Relaxed structures from a DFT study of these cases:
- an O vacancy with added H near the interface of SiO2 on the polar faces of 4H-SiC
- an O vacancy near the interface of SiO2 on the polar faces of 4H-SiC

They can include metastable forms and reference structures, such as a clean host or a free molecule. Learned potentials proposed many of the starting structures, and made any amorphous part.

A periodic cell (C91H9O62Si120, charge -1), relaxed in r2SCAN:
282
Lattice="11.0972 0 0 -0.4268 11.089 0 -0.8096 0.6209 25.9901" pbc="T T T"
C 4.053 4.624 0.497
C 4.922 1.627 0.644
C 3.169 7.616 0.623
C 7.958 1.029 0.727
C 0.966 5.291 0.719
C 6.151 6.851 0.69
C 8.265 9.018 0.683
C 2.313 10.549 0.75
C 10.845 0.1 0.758
C 1.88 2.372 0.752
C 10.008 3.043 0.781
C 7.029 3.878 0.766
C 9.177 6.056 0.812
C 0.177 8.278 0.793
C 5.3 9.807 0.774
Si 3.619 2.889 1.228
Si 2.75 5.844 1.162
Si 6.591 2.163 1.335
Si 5.732 5.118 1.282
Si 7.847 7.312 1.34
Si 4.875 8.075 1.324
Si 1.892 8.808 1.334
Si 7.029 10.31 1.262
Si 1.454 0.65 1.37
Si 0.601 3.569 1.375
Si 8.733 4.306 1.384
Si -0.23 6.575 1.427
Si 9.975 9.488 1.363
Si 4.029 11.033 1.353
Si 9.629 1.354 1.487
C 2.749 5.833 3.117
C 6.594 2.14 3.224
C 3.618 2.888 3.156
C 5.727 5.1 3.184
C 7.874 7.309 3.224
C 4.878 8.062 3.208
C 1.904 8.794 3.223
C 9.998 9.509 3.247
C 7.033 10.301 3.182
C 4.033 11.025 3.232
C 1.467 0.658 3.251
C 9.601 1.377 3.322
C 0.618 3.598 3.254
C 8.734 4.345 3.256
C -0.221 6.561 3.28
Si 3.184 1.168 3.85
Si 5.309 3.376 3.834
Si 2.34 4.116 3.815
Si 7.437 5.584 3.846
Si 4.449 6.33 3.816
Si 1.497 7.061 3.844
Si 6.592 8.561 3.829
Si 6.17 0.418 3.853
Si 0.21 1.885 3.913
Si 8.298 2.621 3.883
Si 10.445 4.833 3.885
Si 9.581 7.793 3.88
Si 3.607 9.296 3.857
Si 0.618 10.015 3.871
Si 8.726 10.74 3.89
C 6.173 0.407 5.745
C 5.316 3.37 5.735
C 2.346 4.116 5.727
C 7.445 5.585 5.736
C 4.457 6.333 5.72
C 1.497 7.063 5.739
C 6.593 8.555 5.728
C 3.187 1.163 5.752
C 0.204 1.887 5.786
C 8.3 2.621 5.762
C 10.446 4.839 5.762
C 9.588 7.797 5.761
C 3.611 9.294 5.751
C 0.625 10.02 5.764
C 8.728 10.744 5.77
Si 1.486 0.659 6.399
Si 9.582 1.385 6.382
Si 6.589 2.128 6.375
Si 3.617 2.883 6.383
Si 0.643 3.619 6.378
Si 8.731 4.35 6.368
Si 5.733 5.101 6.357
Si 2.767 5.834 6.379
Si -0.212 6.568 6.367
Si 7.868 7.316 6.358
Si 4.889 8.057 6.367
Si 1.912 8.789 6.385
Si 10.015 9.522 6.393
Si 7.019 10.268 6.391
Si 4.041 11.017 6.386
C 8.737 4.348 8.241
C 5.733 5.103 8.238
C -0.204 6.573 8.24
C 7.87 7.322 8.23
C 1.487 0.662 8.286
C 9.584 1.383 8.252
C 6.587 2.12 8.255
C 3.621 2.878 8.28
C 0.651 3.62 8.254
C 2.767 5.834 8.275
C 4.894 8.056 8.26
C 1.915 8.79 8.273
C 10.021 9.527 8.272
C 7.022 10.271 8.28
C 4.042 11.014 8.28
Si 7 3.851 8.84
Si 9.171 6.104 8.826
Si 7.881 0.911 8.916
Si 4.89 1.645 8.943
Si 1.918 2.394 8.926
Si 10.046 3.098 8.852
Si 4.042 4.601 8.921
Si 1.062 5.339 8.912
Si 6.171 6.822 8.889
Si 3.197 7.558 8.918
Si 0.207 8.293 8.901
Si 8.307 9.036 8.898
Si 5.316 9.776 8.923
Si 2.341 10.516 8.917
Si -0.656 11.258 8.908
C 10.06 3.086 10.71
C 6.994 3.843 10.688
C 9.175 6.107 10.67
C 7.885 0.916 10.82
C 1.918 2.404 10.828
C 4.049 4.604 10.825
C 1.064 5.335 10.818
C 6.176 6.821 10.782
C 3.204 7.561 10.821
C 0.208 8.287 10.787
C 8.313 9.032 10.781
C 5.319 9.776 10.822
C 2.34 10.519 10.802
C -0.658 11.268 10.794
C 4.888 1.645 10.867
Si 8.742 4.346 11.112
Si 1.483 0.669 11.414
Si 5.782 5.086 11.404
Si -0.245 6.553 11.403
Si 7.896 7.288 11.386
Si 1.91 8.794 11.427
Si 10.027 9.535 11.399
Si 7.038 10.264 11.433
Si 9.593 1.415 11.459
Si 6.613 2.16 11.463
Si 3.61 2.897 11.511
Si 0.613 3.615 11.461
Si 2.777 5.839 11.466
Si 4.914 8.052 11.472
Si 4.035 10.994 11.494
C 8.748 4.327 12.835
C 1.49 0.674 13.265
C 5.826 5.074 13.285
C -0.27 6.525 13.299
C 7.919 7.256 13.27
C 1.897 8.795 13.298
C 10.036 9.55 13.261
C 7.049 10.254 13.296
C 9.59 1.439 13.429
C 6.625 2.175 13.385
C 0.572 3.619 13.407
C 2.797 5.857 13.369
C 4.936 8.046 13.408
C 4.038 10.981 13.413
C 3.59 2.923 13.468
Si 7.648 5.431 13.809
Si 9.609 7.809 13.849
Si 8.359 2.865 13.894
Si 10.205 4.785 13.86
Si 1.433 7.074 13.905
Si 0.634 10.043 13.892
Si 8.739 10.757 13.94
Si 6.217 0.405 13.977
Si 3.176 1.149 13.974
Si 0.229 1.866 13.992
Si 5.355 3.407 13.99
Si 4.571 6.295 13.952
Si 6.687 8.513 13.957
Si 3.581 9.217 14.045
Si 2.247 4.199 14.056
C 8.729 4.397 15.16
H 1.265 7.158 15.349
O 9.55 7.936 15.468
O 0.695 10.225 15.533
O 2.947 1.073 15.602
O 0.41 1.661 15.648
O 5.474 3.632 15.623
O 4.81 6.159 15.581
O 7.021 8.503 15.576
O 8.768 10.487 15.563
O 5.875 11.43 15.551
O 1.955 4.519 15.661
O 3.363 8.934 15.652
Si 1.524 0.568 16.228
H 8.712 4.436 16.248
Si 8.491 8.991 16.159
Si 5.149 4.904 16.58
H 10.144 1.689 17.015
Si 2.342 5.191 17.102
O 2.438 6.802 17.096
Si 3.126 8.285 17.138
Si 5.996 0.432 17.207
O 3.807 4.622 17.431
O 7.104 1.733 17.482
O 8.88 8.851 17.697
O 6.513 10.16 17.705
O 1.617 0.449 17.824
H 4.779 2.451 17.79
O 6.194 5.241 17.76
O 4.577 8.19 17.829
O 9.776 1.474 17.878
O 2.091 9.133 18.047
O 1.423 4.64 18.318
Si 8.371 2.084 18.384
O 8.566 3.712 18.583
Si 5.741 9.047 18.575
O 8.992 6.393 18.694
Si 8.467 7.912 18.935
Si 1.534 10.372 18.925
O 6.854 7.956 19.061
Si 4.476 2.545 19.192
O 2.857 2.617 19.372
Si 5.79 5.257 19.383
Si 8.621 5.033 19.509
Si 1.777 3.758 19.65
H 4.872 6.335 19.728
O 0.15 10.064 19.707
O 8.11 1.413 19.839
O 5.141 3.861 19.854
O 5.079 9.697 19.899
O 5.043 1.317 20.083
O 2.624 10.719 20.082
O 0.424 3.051 20.179
O 7.189 5.334 20.196
O 9.155 8.535 20.253
Si 4.194 10.904 20.479
O 9.687 4.849 20.709
Si -0.968 9.695 20.808
O 2.343 4.712 20.864
Si 8.673 1.144 21.3
Si -0.581 3.61 21.322
O 9.242 10.952 21.312
O 9.53 2.436 21.783
O 1.018 6.731 21.776
O -0.229 9.065 22.115
O 4.541 10.825 22.077
Si 1.598 5.271 22.181
O 7.392 0.958 22.293
O 0.361 4.24 22.515
Si 0.171 7.669 22.778
Si 5.618 11.542 23.043
O 9.943 6.823 23.22
O 2.503 5.513 23.511
O 5.224 1.551 23.881
O 8.825 4.456 24.098
O 1.123 7.921 24.076
O 4.083 3.69 24.216
O 9.796 2.04 24.337
O 5.065 5.974 24.305
O 3.932 8.171 24.262
O 6.683 8.213 24.279
O 2.397 10.112 24.331
O 8.678 10.391 24.327
O 6.103 10.589 24.255
O -0.01 11.208 24.336
O 2.604 1.578 24.367
Si 9.584 5.873 24.466
Si 3.657 5.168 24.593
Si 4.059 2.196 24.751
Si 5.315 7.497 24.81
Si 2.439 8.556 24.763
Si 7.29 9.663 24.812
Si 1.493 11.306 24.895
Si 9.626 11.62 24.882
Si 8.803 3.116 25.041
O 7.46 2.118 25.318
O -0.1 5.649 25.28
O 8.544 6.751 25.358
H 0.99 3.005 25.647
H 6.253 4.488 25.661
H -0.649 8.85 25.688
H 4.462 10.441 25.672

A periodic cell (C91H9O62Si120, charge +1), relaxed in r2SCAN:
282
Lattice="11.0972 0 0 -0.4268 11.089 0 -0.8096 0.6209 25.9901" pbc="T T T"
C 4.066 4.651 0.508
C 4.933 1.652 0.642
C 3.177 7.642 0.627
C 7.963 1.056 0.73
C 0.974 5.318 0.723
C 6.159 6.879 0.699
C 8.271 9.05 0.682
C 2.32 10.575 0.749
C 10.853 0.129 0.757
C 1.888 2.398 0.754
C 10.014 3.07 0.781
C 7.035 3.906 0.774
C 9.184 6.084 0.812
C 0.183 8.305 0.796
C 5.308 9.833 0.773
Si 3.627 2.914 1.229
Si 2.757 5.87 1.165
Si 6.597 2.191 1.339
Si 5.741 5.146 1.293
Si 7.855 7.341 1.341
Si 4.881 8.103 1.328
Si 1.897 8.834 1.335
Si 7.035 10.339 1.265
Si 1.462 0.677 1.37
Si 0.607 3.595 1.377
Si 8.739 4.334 1.387
Si -0.224 6.602 1.429
Si 9.981 9.516 1.364
Si 4.035 11.059 1.352
Si 9.635 1.381 1.488
C 2.75 5.858 3.123
C 6.595 2.165 3.23
C 3.619 2.913 3.16
C 5.729 5.127 3.194
C 7.876 7.336 3.228
C 4.878 8.088 3.214
C 1.904 8.82 3.227
C 7.034 10.327 3.187
C 4.034 11.051 3.235
C 1.468 0.683 3.254
C 9.602 1.403 3.326
C 0.619 3.624 3.259
C 8.736 4.371 3.261
C -0.222 6.587 3.285
C 9.998 9.536 3.251
Si 3.184 1.193 3.849
Si 5.309 3.401 3.836
Si 2.34 4.141 3.815
Si 7.438 5.61 3.848
Si 4.448 6.356 3.817
Si 1.496 7.087 3.845
Si 6.591 8.586 3.83
Si 6.17 0.444 3.853
Si 0.21 1.91 3.913
Si 8.298 2.647 3.884
Si 10.445 4.859 3.886
Si 9.581 7.82 3.881
Si 3.605 9.322 3.858
Si 0.617 10.041 3.871
Si 8.726 10.766 3.89
C 5.31 3.394 5.741
C 2.34 4.14 5.733
C 7.44 5.61 5.744
C 4.451 6.357 5.726
C 1.491 7.088 5.746
C 6.587 8.579 5.734
C 6.167 0.431 5.751
C 3.181 1.187 5.757
C 0.198 1.912 5.793
C 8.295 2.645 5.769
C 10.441 4.865 5.77
C 9.583 7.822 5.769
C 3.603 9.318 5.758
C 0.618 10.045 5.772
C 8.722 10.769 5.777
Si 1.478 0.683 6.399
Si 9.577 1.41 6.381
Si 6.583 2.151 6.371
Si 3.609 2.907 6.38
Si 0.637 3.643 6.378
Si 8.726 4.375 6.368
Si 5.727 5.125 6.354
Si 2.76 5.858 6.377
Si -0.218 6.595 6.369
Si 7.862 7.341 6.356
Si 4.88 8.081 6.364
Si 1.903 8.813 6.386
Si 10.008 9.547 6.393
Si 7.012 10.292 6.388
Si 4.033 11.04 6.383
C 5.722 5.125 8.243
C 7.859 7.346 8.238
C 1.474 0.686 8.298
C 9.573 1.406 8.262
C 6.577 2.141 8.261
C 3.608 2.901 8.287
C 0.639 3.643 8.264
C 8.728 4.371 8.252
C 2.754 5.857 8.281
C -0.216 6.6 8.253
C 4.879 8.078 8.265
C 1.899 8.813 8.286
C 10.007 9.553 8.285
C 7.01 10.294 8.288
C 4.028 11.036 8.287
Si 6.988 3.873 8.834
Si 9.159 6.127 8.824
Si 7.87 0.933 8.91
Si 4.877 1.668 8.934
Si 1.905 2.417 8.926
Si 10.035 3.121 8.853
Si 4.028 4.624 8.915
Si 1.048 5.362 8.911
Si 6.158 6.845 8.881
Si 3.18 7.581 8.914
Si 0.189 8.32 8.907
Si 8.294 9.059 8.895
Si 5.301 9.798 8.913
Si 2.326 10.539 8.917
Si -0.669 11.282 8.91
C 10.045 3.107 10.725
C 6.979 3.863 10.691
C 9.158 6.13 10.678
C 7.871 0.933 10.834
C 1.9 2.425 10.841
C 4.03 4.625 10.829
C 1.044 5.357 10.828
C 6.158 6.842 10.784
C 3.178 7.582 10.827
C 0.177 8.319 10.816
C 8.292 9.056 10.798
C 5.299 9.796 10.825
C 2.318 10.541 10.815
C -0.675 11.292 10.817
C 4.873 1.666 10.87
Si 8.725 4.367 11.107
Si 1.468 0.694 11.423
Si 6.596 2.182 11.445
Si 5.762 5.105 11.389
Si -0.264 6.574 11.401
Si 7.876 7.306 11.374
Si 1.887 8.817 11.43
Si 9.995 9.57 11.411
Si 7.013 10.281 11.417
Si 9.577 1.44 11.454
Si 3.594 2.918 11.504
Si 0.598 3.637 11.467
Si 2.755 5.857 11.461
Si 4.888 8.069 11.454
Si 4.015 11.015 11.474
C 8.733 4.35 12.835
C 1.469 0.694 13.29
C 5.807 5.091 13.274
C -0.292 6.551 13.309
C 7.897 7.275 13.276
C 1.862 8.815 13.311
C 9.983 9.596 13.33
C 7.006 10.263 13.317
C 6.61 2.188 13.385
C 0.554 3.641 13.434
C 2.771 5.872 13.374
C 4.902 8.058 13.4
C 4.016 10.994 13.411
C 9.567 1.467 13.492
C 3.575 2.936 13.476
Si 7.623 5.446 13.802
Si 9.585 7.825 13.829
Si 6.165 0.432 13.915
Si 8.337 2.907 13.9
Si 10.184 4.809 13.868
Si 4.542 6.303 13.932
Si 1.414 7.087 13.916
Si 6.64 8.495 13.937
Si 0.614 10.068 13.916
Si 8.669 10.806 13.914
Si 3.164 1.165 13.973
Si 0.229 1.894 14.03
Si 5.339 3.426 13.974
Si 3.55 9.228 14.035
Si 2.241 4.21 14.066
C 8.699 4.434 15.163
H 1.25 7.158 15.365
O 9.557 7.995 15.467
O 2.99 1.021 15.61
O 5.519 3.639 15.605
O 4.798 6.175 15.56
O 6.962 8.446 15.594
O 0.64 10.236 15.565
O 5.81 11.455 15.554
O 0.461 1.684 15.692
O 2.006 4.491 15.688
O 3.338 8.962 15.651
O 8.351 10.556 15.771
Si 1.562 0.557 16.245
H 8.67 4.474 16.249
Si 8.426 8.86 16.188
Si 5.204 4.931 16.534
Si 6.937 11.271 16.656
Si 2.417 5.15 17.124
O 2.487 6.765 17.104
Si 3.131 8.257 17.112
O 7.816 1.607 17.206
H -0.409 1.909 17.315
O 3.903 4.595 17.436
H 4.685 2.081 17.544
O 6.306 5.296 17.653
O 4.628 8.207 17.724
O 8.827 8.864 17.716
O 6.465 10.213 17.756
O 1.287 11.513 17.838
O 10.258 1.589 18.12
O 2.144 9.107 18.067
Si 8.784 2.14 18.423
O 1.524 4.601 18.355
O 8.753 3.758 18.495
Si 5.73 8.99 18.586
O 9.074 6.432 18.698
Si 1.537 10.328 18.947
Si 4.558 2.364 18.971
O 6.865 7.935 19.041
Si 8.484 7.909 18.983
Si 5.928 5.101 19.267
O 3.013 2.635 19.381
O 5.494 3.566 19.485
Si 8.762 5.046 19.493
Si 1.912 3.751 19.704
H 4.908 6.04 19.723
O 0.125 10.025 19.666
O 5.119 1.075 19.761
O 8.229 1.45 19.765
O 5.022 9.581 19.886
O 7.293 5.259 20.124
O 2.604 10.665 20.127
O 0.574 3.023 20.245
O 9.12 8.572 20.286
Si 4.186 10.826 20.478
O 9.833 4.848 20.667
Si -0.953 9.704 20.832
O 2.455 4.727 20.902
Si 8.718 1.183 21.287
Si -0.465 3.612 21.346
O 9.27 10.981 21.297
O 9.583 2.471 21.747
O 1.051 6.739 21.768
O 4.58 10.886 22.038
O -0.2 9.066 22.107
O 7.395 1.02 22.211
Si 1.671 5.303 22.205
O 0.445 4.255 22.539
Si 0.2 7.667 22.785
Si 5.651 11.599 23.03
O 9.964 6.827 23.207
O 2.549 5.578 23.53
O 5.237 1.6 23.845
O 8.842 4.477 24.09
O 1.142 7.936 24.076
O 4.086 3.72 24.212
O 6.143 10.636 24.215
O 9.786 2.059 24.32
O 5.098 5.999 24.32
O 3.947 8.195 24.265
O 6.689 8.253 24.28
O 2.402 10.131 24.326
O 8.698 10.414 24.32
O 0.002 11.246 24.328
O 2.627 1.594 24.358
Si 9.592 5.895 24.472
Si 3.69 5.199 24.619
Si 4.073 2.226 24.748
Si 5.331 7.525 24.822
Si 2.454 8.578 24.77
Si 7.307 9.695 24.812
Si 1.505 11.33 24.895
Si 9.638 11.647 24.884
Si 8.807 3.142 25.042
O 7.461 2.146 25.319
O -0.09 5.68 25.283
O 8.548 6.775 25.354
H 0.997 3.032 25.648
H 6.26 4.518 25.67
H -0.645 8.877 25.691
H 4.469 10.465 25.67

A periodic cell (C91H9O62Si120, charge +2, net moment 1 μB), relaxed in r2SCAN:
282
Lattice="11.0972 0 0 -0.4268 11.089 0 -0.8096 0.6209 25.9901" pbc="T T T"
C 4.06 4.641 0.5
C 4.928 1.643 0.634
C 3.175 7.634 0.616
C 10.851 0.118 0.747
C 7.963 1.048 0.714
C 1.884 2.391 0.745
C 0.964 5.301 0.701
C 6.161 6.868 0.69
C 8.272 9.041 0.672
C 2.318 10.568 0.739
C 10.009 3.056 0.769
C 7.029 3.894 0.764
C 9.188 6.065 0.787
C 0.185 8.297 0.785
C 5.306 9.824 0.763
Si 3.622 2.907 1.225
Si 2.756 5.87 1.162
Si 6.587 2.181 1.334
Si 5.734 5.139 1.288
Si 7.848 7.344 1.339
Si 4.878 8.097 1.322
Si 1.898 8.832 1.33
Si 7.028 10.332 1.258
Si 4.03 11.052 1.346
Si 1.458 0.668 1.364
Si 0.597 3.581 1.375
Si 8.731 4.318 1.38
Si -0.225 6.608 1.431
Si 9.977 9.512 1.36
Si 9.631 1.371 1.483
C 2.745 5.848 3.115
C 1.466 0.674 3.246
C 6.593 2.153 3.221
C 3.617 2.902 3.153
C 5.726 5.115 3.186
C 7.878 7.324 3.219
C 4.877 8.077 3.205
C 1.903 8.811 3.219
C 9.998 9.526 3.243
C 7.033 10.316 3.178
C 4.033 11.04 3.227
C 9.6 1.393 3.318
C 0.615 3.614 3.251
C 8.733 4.361 3.251
C -0.224 6.576 3.275
Si 3.18 1.184 3.847
Si 5.304 3.391 3.834
Si 2.337 4.131 3.814
Si 7.434 5.6 3.847
Si 4.445 6.348 3.816
Si 1.496 7.083 3.846
Si 6.587 8.579 3.828
Si 6.165 0.434 3.852
Si 0.207 1.9 3.912
Si 8.294 2.637 3.882
Si 10.44 4.849 3.885
Si 9.578 7.815 3.883
Si 3.602 9.315 3.857
Si 0.616 10.035 3.871
Si 8.723 10.758 3.889
C 6.165 0.419 5.745
C 5.309 3.383 5.734
C 2.338 4.129 5.726
C 7.438 5.599 5.737
C 4.448 6.346 5.719
C 1.489 7.079 5.74
C 6.586 8.568 5.726
C 3.179 1.176 5.751
C 0.197 1.901 5.787
C 8.293 2.635 5.762
C 10.439 4.855 5.763
C 9.581 7.812 5.763
C 3.602 9.307 5.752
C 0.617 10.035 5.766
C 8.72 10.758 5.771
Si 1.478 0.672 6.4
Si 9.576 1.399 6.383
Si 6.582 2.139 6.373
Si 3.608 2.895 6.381
Si 0.636 3.632 6.379
Si 8.725 4.363 6.369
Si 5.725 5.112 6.354
Si 2.758 5.846 6.378
Si -0.219 6.583 6.371
Si 7.861 7.329 6.358
Si 4.879 8.069 6.365
Si 1.902 8.802 6.388
Si 10.008 9.537 6.395
Si 7.012 10.281 6.389
Si 4.032 11.029 6.385
C 8.726 4.36 8.246
C 5.719 5.115 8.237
C -0.218 6.59 8.249
C 7.856 7.336 8.233
C 1.471 0.676 8.293
C 9.571 1.395 8.258
C 6.575 2.13 8.257
C 3.606 2.89 8.282
C 0.637 3.633 8.259
C 2.751 5.846 8.276
C 4.878 8.068 8.26
C 1.897 8.803 8.281
C 10.005 9.543 8.281
C 7.008 10.283 8.283
C 4.026 11.026 8.283
Si 6.987 3.862 8.835
Si 9.158 6.116 8.825
Si 7.868 0.921 8.912
Si 4.875 1.657 8.936
Si 1.903 2.406 8.928
Si 10.034 3.109 8.854
Si 4.026 4.612 8.916
Si 1.047 5.35 8.913
Si 6.157 6.833 8.882
Si 3.179 7.569 8.916
Si 0.188 8.309 8.909
Si 8.293 9.049 8.897
Si 5.3 9.787 8.915
Si 2.324 10.528 8.918
Si -0.67 11.271 8.912
C 10.043 3.096 10.722
C 6.977 3.853 10.687
C 9.156 6.119 10.674
C 7.869 0.923 10.831
C 1.898 2.414 10.838
C 4.028 4.614 10.825
C 1.042 5.347 10.825
C 6.156 6.832 10.78
C 3.177 7.572 10.824
C 0.175 8.309 10.812
C 8.29 9.045 10.794
C 5.298 9.785 10.822
C 2.317 10.53 10.811
C -0.677 11.281 10.814
C 4.871 1.655 10.867
Si 8.722 4.357 11.108
Si 1.465 0.683 11.424
Si 6.594 2.172 11.447
Si 5.76 5.095 11.39
Si -0.266 6.564 11.402
Si 7.873 7.296 11.376
Si 1.884 8.806 11.431
Si 9.992 9.56 11.413
Si 7.011 10.271 11.419
Si 9.575 1.429 11.459
Si 3.592 2.908 11.506
Si 0.596 3.627 11.47
Si 2.753 5.847 11.463
Si 4.886 8.059 11.456
Si 4.013 11.004 11.475
C 8.732 4.339 12.833
C 1.467 0.683 13.286
C 5.805 5.08 13.271
C -0.294 6.54 13.306
C 7.896 7.264 13.274
C 1.86 8.804 13.308
C 9.981 9.585 13.327
C 7.005 10.252 13.314
C 6.608 2.178 13.381
C 0.553 3.631 13.431
C 2.769 5.861 13.372
C 4.901 8.047 13.396
C 4.014 10.983 13.407
C 9.565 1.456 13.489
C 3.574 2.925 13.472
Si 7.621 5.435 13.802
Si 9.584 7.814 13.829
Si 6.162 0.422 13.914
Si 8.335 2.896 13.901
Si 10.182 4.798 13.868
Si 4.54 6.292 13.932
Si 1.412 7.076 13.917
Si 6.638 8.485 13.937
Si 0.612 10.058 13.915
Si 8.666 10.794 13.918
Si 3.162 1.154 13.972
Si 0.227 1.883 14.03
Si 5.337 3.415 13.974
Si 3.548 9.217 14.035
Si 2.239 4.2 14.067
C 8.697 4.424 15.162
H 1.247 7.147 15.365
O 9.556 7.983 15.465
O 2.988 1.011 15.607
O 5.517 3.629 15.602
O 4.797 6.165 15.558
O 6.961 8.436 15.591
O 3.335 8.949 15.647
O 0.638 10.227 15.563
O 5.808 11.445 15.551
O 0.459 1.674 15.688
O 2.004 4.481 15.686
O 8.351 10.545 15.763
Si 1.56 0.548 16.243
H 8.668 4.465 16.247
Si 8.425 8.849 16.187
Si 5.202 4.921 16.533
Si 6.935 11.262 16.655
Si 2.415 5.139 17.124
O 2.483 6.755 17.101
Si 3.128 8.245 17.111
O 7.818 1.598 17.199
H -0.395 1.909 17.342
O 3.901 4.585 17.434
H 4.689 2.07 17.544
O 6.306 5.286 17.65
O 4.626 8.197 17.721
O 8.827 8.859 17.714
O 6.464 10.203 17.753
O 1.285 11.507 17.835
O 10.256 1.573 18.131
O 2.141 9.099 18.062
Si 8.782 2.133 18.418
O 1.522 4.587 18.354
O 8.758 3.752 18.483
Si 5.728 8.978 18.582
O 9.076 6.426 18.692
Si 1.535 10.319 18.942
Si 4.561 2.354 18.97
O 6.864 7.925 19.037
Si 8.483 7.901 18.98
Si 5.929 5.091 19.265
O 3.016 2.622 19.381
O 5.495 3.557 19.487
Si 8.764 5.039 19.482
Si 1.913 3.736 19.701
H 4.911 6.031 19.723
O 0.122 10.018 19.659
O 5.12 1.065 19.762
O 8.219 1.451 19.763
O 5.021 9.568 19.884
O 7.297 5.249 20.12
O 2.6 10.654 20.124
O 0.578 3.008 20.249
O 9.117 8.564 20.286
Si 4.182 10.813 20.469
O 9.836 4.84 20.657
Si -0.959 9.701 20.821
O 2.453 4.714 20.902
Si 8.713 1.18 21.278
Si -0.468 3.603 21.337
O 9.265 10.977 21.293
O 9.578 2.466 21.748
O 1.053 6.735 21.762
O 4.573 10.873 22.034
O -0.205 9.068 22.102
O 7.395 1.012 22.214
Si 1.664 5.294 22.194
O 0.433 4.254 22.538
Si 0.199 7.668 22.767
Si 5.647 11.586 23.016
O 9.961 6.825 23.194
O 2.536 5.569 23.53
O 5.238 1.58 23.849
O 8.831 4.47 24.085
O 1.135 7.933 24.069
O 4.09 3.711 24.207
O 6.138 10.618 24.205
O 9.782 2.047 24.314
O 5.096 5.988 24.316
O 3.948 8.188 24.258
O 6.699 8.232 24.28
O 2.408 10.126 24.32
O 8.699 10.399 24.314
O 0.002 11.233 24.321
O 2.62 1.592 24.352
Si 9.587 5.886 24.442
Si 3.685 5.189 24.602
Si 4.071 2.215 24.735
Si 5.33 7.515 24.807
Si 2.453 8.571 24.752
Si 7.305 9.685 24.796
Si 1.505 11.323 24.88
Si 9.638 11.634 24.869
Si 8.802 3.129 25.029
O 7.454 2.134 25.313
O -0.103 5.698 25.281
O 8.559 6.769 25.353
H 0.993 3.025 25.639
H 6.253 4.503 25.659
H -0.643 8.866 25.68
H 4.468 10.456 25.659
